Simulation summary

LDA gives TiNiSb (titanium nickel antimonide) (P4/nmm, no. 129) a lowest zone-center optical phonon frequency (negative if imaginary) of 54.12 cm^-1.
rVV10 gives BrClGe (C2/m, no. 12) (pressure: 2 GPa) a lowest zone-center optical phonon frequency (negative if imaginary) of 50.09 cm^-1.
r²SCAN gives Ba3CoO6 (barium cobalt oxide) (C2/m, no. 12) (in the Ba3IrO6 lattice) a lowest zone-center optical phonon frequency (negative if imaginary) of -162.9 cm^-1.
SevenNet-0 (machine-learned potential) gives MnRu2As (manganese ruthenium arsenide) (Fm-3m, no. 225) a lowest zone-center optical phonon frequency (negative if imaginary) of -63.07 cm^-1.
r²SCAN gives C4GeMoW2 (P3m1, no. 156) a lowest zone-center optical phonon frequency (negative if imaginary) of 56.95 cm^-1.
PET-OMat-S+D3(BJ) (machine-learned potential) predicts that Rb2HgTe (rubidium mercury telluride) (Fm-3m, no. 225) has a lowest zone-center optical phonon frequency (negative if imaginary) of 38.49 cm^-1.
r²SCAN gives Sr2CaGaN3 (strontium calcium gallium nitride) (P4/mmm, no. 123) (+1.8% shear deformation between [110] and [001]) (remark: doubtful) a lowest zone-center optical phonon frequency (negative if imaginary) of 47.10 cm^-1.
r²SCAN gives ordered Cd0.75Zn0.25Se (Amm2, no. 38) a lowest zone-center optical phonon frequency (negative if imaginary) of 34.07 cm^-1.
sX-LDA predicts that rocksalt OSr (+2.4% shear deformation between [001] and [110]) has a lowest zone-center optical phonon frequency (negative if imaginary) of 238.9 cm^-1.
PBEsol predicts that MgSn4Se5 (R-3m) (+0.5% biaxial strain in the (0001) plane) has a lowest zone-center optical phonon frequency (negative if imaginary) of 40.85 cm^-1.
PBEsol predicts that Sc2SSe2 (C2/m) has a lowest zone-center optical phonon frequency (negative if imaginary) of 98.77 cm^-1.
PBEsol gives ordered Mg0.2Cd0.8Te (I-4m2, no. 119) ((001) in-plane biaxial strain of -1%) a lowest zone-center optical phonon frequency (negative if imaginary) of 27.96 cm^-1.
HSE06 predicts that CsSnI3 (cesium tin iodide) (I4/mcm, no. 140) has a lowest zone-center optical phonon frequency (negative if imaginary) of -38.23 cm^-1.
SOGGA predicts that the Li-Tl compound Li3Tl (Fm-3m, no. 225) (pressure: 4.5 GPa) has a lowest zone-center optical phonon frequency (negative if imaginary) of 233.9 cm^-1.
SevenNet-0 (machine-learned potential) gives Sr2ZnO3 (strontium zinc oxide) (Immm, no. 71) a lowest zone-center optical phonon frequency (negative if imaginary) of -201.4 cm^-1.
r²SCAN gives AsBi2N (P4/mmm, no. 123) (in the Y2AsN lattice) a lowest zone-center optical phonon frequency (negative if imaginary) of -252.7 cm^-1.